Calculated properties

With HSE06, we obtain for the S-In pair (S(Ge)–In(Ge)) in diamond-cubic germanium (at the measured lattice, charge 0, spin 1/2, about C3v symmetry, nucleus: Ge with 4 Ge at 2.45 to 2.46 Å, 2.45 Å from the atom with the most spin, mean of 6 alike) (remark: the cell is far too small for this state; sensitive to the k-mesh; the isotropic part lacks core polarization) an isotropic ⁷³Ge hyperfine coupling a of -6.56 MHz and an axial ⁷³Ge hyperfine coupling b (A∥ = a + 2b) of -0.46 MHz.